## Ca7GeTe8F48 in Imm2
DFT-r2SCAN results
total magnetic moment per atom: 0.00 Bohr magnetons per atom